Computed values

Task: estimate the r²SCAN result for Ga3 Ir1 Sr1 in I4mm.
Answer: volume per atom 20.4 Å³/atom

Q: What does r2SCAN+D3(BJ)+SOC give for Cu2 Hg2 S5 Sc2 Te1 in P1?
A: The volume per atom is 23.3 Å³/atom.

Q: What does r2SCAN+rVV10 give for V8NiPd in Cmmm?
A: The volume per atom is 13.0 Å³/atom.

Task: estimate the HSE result for S4 Sb1 Sc4 in I4/m.
Answer: volume per atom 21.1 Å³/atom

Q: What does DFT-LDA give for Rh3MgIn2 in P-3m1?
A: The volume per atom is 15.2 Å³/atom.

Task: estimate the GGA-PBEsol result for Bi1 Cs2 P1 Sr2 in P4mm.
Answer: volume per atom 42.6 Å³/atom

Q: What does vdW-DF2 give for ordered Ge₀.₂₅Si₀.₇₅O₂ in Cmmm?
A: The volume per atom is 8.8 Å³/atom.

Task: estimate the HSE result for Al2 B1 Ga1 N4 in P3m1.
Answer: volume per atom 9.5 Å³/atom

Q: What does GGA-PBEsol give for Mg4ZnS3Se2 in R3m (+1% biaxial strain in the (0001) plane)?
A: The volume per atom is 23.5 Å³/atom.

Task: estimate the r²SCAN result for Ba3 Ni1 O4 in R3̄c (+1.2% uniaxial strain along [11-20]).
Answer: volume per atom 18.5 Å³/atom

Q: What does AM05 give for Sn3N4 in R-3m?
A: The volume per atom is 13.1 Å³/atom.

Task: estimate the MACE-MPA-0+D3(BJ) (machine-learned potential) result for Nb1 O6 Sc1 Sr2 in C2/m.
Answer: volume per atom 13.3 Å³/atom

Task: estimate the GGA-PBEsol result for Cd2 S3 Se2 Zn3 in R3m.
Answer: volume per atom 22.5 Å³/atom

Task: estimate the r2SCAN+SOC result for Sb3Se2 in R-3m (-2.4% biaxial strain in the (0001) plane).
Answer: volume per atom 28.1 Å³/atom

Q: What does DFT-LDA give for Mg1 Rb1 Sb1 in P4/nmm (at 0.5 GPa)?
A: The volume per atom is 31.3 Å³/atom.

Q: What does HSE give for ordered Sn₀.₅Ge₀.₅ in F4̄3m (+3% biaxial strain in the (001) plane)?
A: The volume per atom is 29.8 Å³/atom.

Q: What does r2SCAN+D3(BJ) give for CdHg3O4 in Pm?
A: The volume per atom is 15.3 Å³/atom.

Q: What does MACE-MPA-0 (machine-learned potential) give for V6WMo in Amm2?
A: The volume per atom is 14.0 Å³/atom.

Task: estimate the r²SCAN result for Ba2 Bi2 O2 S3 in C2/m (-2.25% biaxial strain in the (100) plane).
Answer: volume per atom 24.3 Å³/atom

Task: estimate the HSE result for As1 Au2 Ga2 P2 Sb1 in P2.
Answer: volume per atom 22.9 Å³/atom

Task: estimate the WC result for Ge1 In1 O3 in P3̄1m.
Answer: volume per atom 14.9 Å³/atom

Task: estimate the r²SCAN result for Mo1 Nb2 Ni3 Ti6 in Cmmm.
Answer: volume per atom 15.1 Å³/atom

Q: What does PET-OMat-S (machine-learned potential) give for BaRhCoP2 in I-4m2?
A: The volume per atom is 19.2 Å³/atom.

Q: What does r²SCAN give for MgPbSnSe3 in P3m1?
A: The volume per atom is 25.8 Å³/atom.